Calculated properties

PdScZn [Pnma]
functional: DFT (r2SCAN)
mean linear thermal expansion coefficient at 300 K within the full quasi-harmonic approximation (r2SCAN): 14.4 ppm/K
r²SCAN fraction of the positive part of CTE(300 K) compensated by modes with γ_i < 0: 1 %
r2SCAN mismatch in average coefficient of linear thermal expansion at 300 K against a target of 21 × 10⁻⁶/K: 7.6 ppm/K

CuCrSbO6 [P42nm]
functional: r2SCANh
formation energy: -1.43 eV/atom

Ni5InAl4 [P4/mmm]
functional: isotropic Eliashberg theory in r2SCAN
T_c (isotropic Migdal–Eliashberg): 0.0 K

HfN4Sc3 [Cmmm]
functional: DFT (r2SCAN)
ρ: 6.73 g/cm3
energy above the convex hull of competing phases: -4 meV atom⁻¹
cohesive energy per atom: 6.88 eV/atom
N(E_F): 0.15 per eV per atom

Mg3Se2S [Cc]
functional: DFT (r2SCAN)
formation energy: -1.53 eV/atom

platinum(IV) sulfide [R-3m]
functional: r2SCAN+D4
magnetization M: 0.00 μB/atom

tellurium trioxide [R-3c]
functional: DFT (r2SCAN)
ρ: 6.32 g/cm3
energy above the convex hull of competing phases: -52 meV atom⁻¹
cohesive energy per atom: 3.63 eV/atom
experiment: density = 5.08 g/cm³ (288 to 298 K)

AlAsGaP [R3m]
functional: DFT (r2SCAN)
formation energy: -0.57 eV/atom

Fe5Co [Cmmm], (001) surface
functional: DFT (r2SCAN)
surface energy per unit area: 2.63 J m⁻²

NaCl-type magnesium selenide
functional: HSEsol
magnetization M: 0.00 μB/atom

La6In11NbO28 [C2]
functional: r2SCAN with the gap of HSE06, with independent particles
film k at 193 nm: 0.62
Re(ñ) of the film at 193 nm: 2.28

Ag2CaS4Sn [P-42m]
functional: DFT (r2SCAN)
ρ: 4.05 g/cm3
energy above the convex hull of competing phases: 72 meV atom⁻¹
cohesive energy per atom: 3.65 eV/atom